G₀W₀@r²SCAN, with the vacuum from r²SCAN gives the (110) facet of Zn₂SiO₄ phase II (atoms: as cut) an ionisation energy by G0W0 of 10.22 eV and an electron affinity by G0W0 of 4.54 eV.